Calculated properties

| compound | space group | method | Eg (r2SCAN+SOC) [eV] |
|---|---|---|---|
| C18H20O4 | P-1 | r2SCAN+SOC | 4.05 |